{"compound": "bixbyite diindium trioxide", "space_group": "Ia-3", "system": "complex of a gallium-on-indium substitution and an indium vacancy defect (Ga_In–Vac_In), 6-fold O-coordinated In site (mean distance 2.19 Å) and 6-fold O-coordinated In site (mean distance 2.19 Å), total magnetic moment 2 μB for q = +1 and 1 μB for q = 0", "method": "HISS", "remark": "the same atoms are lower as another defect; such barriers missed their lab check, and real ones can be far lower", "classical electron capture barrier at charge +1 from the configuration coordinate diagram [eV]": 0.16, "electron capture barrier from Marcus theory (initial charge state +1) [eV]": 0.18}
{"compound": "wurtzite AlN", "space_group": "P63mc", "system": "Os on Al's site, net spin 1 μB at charge +2 and 0 μB at charge +1", "method": "DD-r2SCAN", "remark": "from an extrapolated curve; such barriers missed their lab check, and real ones can be far lower", "classical thermal barrier for hole capture from the 1D configuration-coordinate model, starting charge state +1 [eV]": 0.53}
{"compound": "beta-trisilicon tetranitride", "space_group": "P63/m", "system": "complex of a silicon vacancy defect and a hydrogen interstitial defect (Vac_Si–H_i), overall spin moment 1 μB when the defect charge is 0, 0 μB when it is -1", "method": "DFT-r2SCAN", "remark": "from an extrapolated curve; such barriers missed their lab check, and real ones can be far lower", "classical thermal barrier for hole capture from the 1D configuration-coordinate model, starting charge state -1 [eV]": 0.00, "Marcus-theory energy barrier to hole capture, initial charge -1 [eV]": 0.00}
{"compound": "beta-Ga2O3", "space_group": "C2/m", "system": "Hf on Ga's site next to a vacancy of O, on the Ga site with 6 O neighbours at a mean 2.00 Å and the O site with 3 Ga neighbours at a mean 1.87 Å, net spin 1 μB at charge +2 and 0 μB at charge +1, in a metastable form at charge +2", "method": "DFT-r2SCAN", "remark": "one charge is never the lowest (negative U); the pair isn't bound at some charges; the host also self-traps holes; from an extrapolated curve; such barriers missed their lab check, and real ones can be far lower", "classical thermal barrier for hole capture from the 1D configuration-coordinate model, starting charge state +1 [eV]": 0.05, "Marcus-theory energy barrier to hole capture, initial charge +1 [eV]": 0.06}
{"compound": "ordered Hf0.5Zr0.5O2", "space_group": "Pc", "system": "silver-on-hafnium substitution (Ag_Hf), total magnetization (μB): 2 for q = +1, 1 for q = 0, metastable minimum for q = 0", "method": "DFT-r2SCAN", "remark": "the same atoms are lower as another defect; the spin is unsure; one charge would lose its carrier to a band; the host also self-traps holes; from an extrapolated curve; such barriers missed their lab check, and real ones can be far lower", "classical thermal barrier for hole capture from the 1D configuration-coordinate model, starting charge state 0 [eV]": 0.20, "Marcus-theory energy barrier to hole capture, initial charge 0 [eV]": 0.21}
{"compound": "wurtzite GaN", "space_group": "P63mc", "system": "P on N's site next to interstitial Ga, net spin 0 μB at charge +3 and 1 μB at charge +2, in a metastable form at charge +2", "method": "HISS", "remark": "one charge is never the lowest (negative U); from an extrapolated curve; such barriers missed their lab check, and real ones can be far lower", "classical electron capture barrier at charge +3 from the configuration coordinate diagram [eV]": 0.23}
{"compound": "zinc monoxide", "system": "antimony-on-zinc substitution (Sb_Zn), total magnetization (μB): 0 for q = +3, 1 for q = +2, metastable minimum for q = +2", "method": "HISS", "remark": "one charge is never the lowest (negative U); such barriers missed their lab check, and real ones can be far lower", "classical thermal barrier for hole capture from the 1D configuration-coordinate model, starting charge state +2 [eV]": 0.28}
{"compound": "gallium monoarsenide", "system": "iron interstitial defect (Fe_i), total magnetization (μB): 4 for q = +2, 3 for q = +1, metastable minimum for q = +2", "method": "DD-r2SCAN", "remark": "one charge would lose its carrier to a band; such barriers missed their lab check, and real ones can be far lower", "classical thermal barrier for hole capture from the 1D configuration-coordinate model, starting charge state +1 [eV]": 0.07, "Marcus-theory energy barrier to hole capture, initial charge +1 [eV]": 0.07}
{"compound": "4H-SiC", "space_group": "P63mc", "system": "Si on C's site next to interstitial F, on the hexagonal site of C, net spin 1 μB at charge 0 and 0 μB at charge -1", "method": "HISS", "remark": "one charge is never the lowest (negative U); such barriers missed their lab check, and real ones can be far lower", "classical electron capture barrier at charge 0 from the configuration coordinate diagram [eV]": 1.41, "electron capture barrier from Marcus theory (initial charge state 0) [eV]": 0.82, "Marcus-theory energy barrier to hole capture, initial charge -1 [eV]": 0.17}